With transition-state theory on optB88-vdW//r2SCAN+rVV10, we obtain for the reaction [C4H9O3P]H* + Hf(NMe2)4 → [C4H9O3P]Hf(NMe2)3* + HNMe2 (Hf(NMe2)4 = tetrakis(dimethylamido)hafnium) at a full inhibitor layer of butylphosphonic acid (bound by BuPO3H2 + OH* → PC4H10O3* + H2O; 3.4 per nm²), less one molecule per cell, on amorphous SiO₂ film surface with an areal OH density of 4.1/nm² (1.45 nm² cell, gas at 10 Pa) (remark: not checked against measurements; a chelated product may be lower; an upper limit; one patch of a glass that a learned potential made; the slab has a lower form; with estimated vibrations) a Arrhenius activation energy of desorption of the gaseous product (250 °C) of 0.94 eV and a log10 of the rate constant of desorption of the gaseous product in s⁻¹ (250 °C) of 7.8.